First-principles data

Zn5STe4 (#166) was studied in r²SCAN, where its ρ equals 6.565 g/cc, its mean nearest-neighbour (NN) spacing equals 2.772 Å, its unit-cell parameter a equals 3.932 Å, its c lattice constant equals 49.26 Å and its mean distance d_avg of the 6 nearest atoms from the Zn site equals 2.804 Å. Within r²SCAN, AlGa3N4 (#25) is found to have a ρ of 5.429 g/cc, a mean nearest-neighbour (NN) spacing of 1.918 Å, a unit-cell parameter a of 3.162 Å, a cell parameter along the b axis of 6.325 Å, a c lattice constant of 4.469 Å and a mean distance d_avg of the 4 nearest atoms from the Al site of 1.893 Å. Within HSE06, RbPbCl3 (#167) is found to have a ρ of 3.797 g/cc, a mean nearest-neighbour (NN) spacing of 2.962 Å, a unit-cell parameter a of 7.977 Å, a c lattice constant of 19.00 Å and a mean distance d_avg of the 2 nearest atoms from the Cl site of 2.879 Å. Cs2KYBr6 (#123) (P4/mmm site ordering, fraction of unlike pairs = 33%) was studied in HSE06, where its ρ equals 3.436 g/cc and its mean nearest-neighbour (NN) spacing equals 3.030 Å. Within r²SCAN, Hf4CN (I-4m2) is found to have a ρ of 12.86 g/cc, a mean nearest-neighbour (NN) spacing of 2.235 Å, a unit-cell parameter a of 4.490 Å, a c lattice constant of 9.480 Å and a mean distance d_avg of the 3 nearest atoms from the Hf site of 2.244 Å. Within r²SCAN, Sc4PtNi2Ge (#166) is found to have a ρ of 6.944 g/cc, a mean nearest-neighbour (NN) spacing of 2.778 Å, a unit-cell parameter a of 4.565 Å, a c lattice constant of 22.45 Å and a mean distance d_avg of the 14 nearest atoms from the Ge site of 2.980 Å. PtMoSe4 (#12) was studied in rVV10, where its ρ equals 7.566 g/cc, its mean nearest-neighbour (NN) spacing equals 2.579 Å, its unit-cell parameter a equals 12.86 Å, its cell parameter along the b axis equals 3.592 Å, its c lattice constant equals 6.639 Å and its lattice angle β of the conventional cell equals 119.7 degrees. Within HSE06, CrGaF6 (#147) is found to have a ρ of 3.985 g/cc, a mean nearest-neighbour (NN) spacing of 1.902 Å, a unit-cell parameter a of 5.081 Å and a c lattice constant of 13.18 Å. Within r2SCAN+D3(BJ), ZrTeFI (#160) is found to have a ρ of 6.004 g/cc, a mean nearest-neighbour (NN) spacing of 2.643 Å, a unit-cell parameter a of 3.939 Å and a mean distance d_avg of the 3 nearest atoms from the F site of 2.278 Å. Within r²SCAN, NiMoSb2 (#194) is found to have a ρ of 8.856 g/cc, a mean nearest-neighbour (NN) spacing of 2.609 Å, a unit-cell parameter a of 3.777 Å, a c lattice constant of 12.08 Å and a mean distance d_avg of the 8 nearest atoms from the Mo site of 2.819 Å. Within r²SCAN, CoPtO3 (#65) is found to have a ρ of 9.421 g/cc, a mean nearest-neighbour (NN) spacing of 1.936 Å, a unit-cell parameter a of 6.863 Å, a cell parameter along the b axis of 9.797 Å, a c lattice constant of 3.167 Å and a mean distance d_avg of the 4 nearest atoms from the Co site of 1.967 Å. BaAuP (#187) was studied in r²SCAN, where its ρ equals 7.857 g/cc, its mean nearest-neighbour (NN) spacing equals 2.839 Å, its unit-cell parameter a equals 4.417 Å, its c lattice constant equals 13.71 Å and its mean distance d_avg of the 12 nearest atoms from the Ba site equals 3.424 Å. CdScPdNi (#131) was studied in r²SCAN, where its ρ equals 8.228 g/cc and its mean nearest-neighbour (NN) spacing equals 2.766 Å. NiAuZn10 (#44) was studied in r²SCAN, where its ρ equals 9.119 g/cc, its mean nearest-neighbour (NN) spacing equals 2.591 Å, its unit-cell parameter a equals 8.216 Å, its cell parameter along the b axis equals 8.575 Å, its c lattice constant equals 4.702 Å and its mean distance d_avg of the 12 nearest atoms from the Au site equals 2.738 Å. Within r²SCAN, SrPtPb (#198) (biaxial ε∥ = -1.5%, (001) plane) is found to have a ρ of 9.135 g/cc, a mean nearest-neighbour (NN) spacing of 2.844 Å, a d_min(Pt–first shell) of 2.685 Å, a longest Pt–neighbour distance in the first coordination sphere of 2.689 Å and a strain along the (001) plane normal of 1.731 %. C4H5N3Se5 (#2) was studied in rVV10, where its ρ equals 3.055 g/cc, its mean nearest-neighbour (NN) spacing equals 1.433 Å, its unit-cell parameter a equals 7.431 Å, its cell parameter along the b axis equals 8.004 Å, its c lattice constant equals 10.07 Å and its mean first-shell distance ⟨R⟩ for the Se site equals 1.711 Å. ScInSeTe2 (#166) was studied in r2SCAN+D3(BJ), where its ρ equals 5.758 g/cc, its mean nearest-neighbour (NN) spacing equals 2.851 Å, its unit-cell parameter a equals 4.063 Å, its c lattice constant equals 59.79 Å and its mean distance d_avg of the 6 nearest atoms from the In site equals 2.899 Å. Within PBEsol, GdCN2F (Cmcm) is found to have a ρ of 6.083 g/cc, a mean nearest-neighbour (NN) spacing of 1.664 Å, a unit-cell parameter a of 3.540 Å, a cell parameter along the b axis of 8.964 Å, a c lattice constant of 7.442 Å and a mean distance d_avg of the 9 nearest atoms from the Gd site of 2.517 Å. Ru6BSi2 (#189) was studied in r²SCAN, where its ρ equals 10.09 g/cc, its mean nearest-neighbour (NN) spacing equals 2.338 Å, its unit-cell parameter a equals 6.776 Å, its c lattice constant equals 2.787 Å and its mean first-shell distance ⟨R⟩ for the Ru site equals 2.611 Å. Within r²SCAN, Al (#166) (under 5 GPa pressure) is found to have a ρ of 2.950 g/cc, a mean nearest-neighbour (NN) spacing of 2.768 Å and a shortest distance between aluminum and a neighbouring atom of 2.768 Å. As measured, Al (cubic, Fm-3m) at ambient pressure has a density of 2.7 g/cm³ (293 K). CrIBr2 (C2) (spins alternating (001) planes) was studied in r2SCAN+rVV10, where its ρ equals 4.730 g/cc and its mean nearest-neighbour (NN) spacing equals 2.562 Å. Within PBEsol, Cd4Cu2S5O (C2/m) is found to have a ρ of 5.873 g/cc, a mean nearest-neighbour (NN) spacing of 2.305 Å, a unit-cell parameter a of 5.557 Å, a cell parameter along the b axis of 14.09 Å, a c lattice constant of 5.512 Å and a lattice angle β of the conventional cell of 99.20 degrees. V4CrMo (Cmmm) was studied in r²SCAN, where its ρ equals 7.329 g/cc, its mean nearest-neighbour (NN) spacing equals 2.533 Å, its unit-cell parameter a equals 4.329 Å, its cell parameter along the b axis equals 12.33 Å, its c lattice constant equals 2.986 Å and its mean distance d_avg of the 14 nearest atoms from the Cr site equals 2.754 Å. Within r²SCAN, MgCd4Te5 (R3m) is found to have a ρ of 5.283 g/cc, a mean nearest-neighbour (NN) spacing of 2.826 Å, a unit-cell parameter a of 4.627 Å, a c lattice constant of 56.56 Å and a mean distance d_avg of the 4 nearest atoms from the Mg site of 2.805 Å.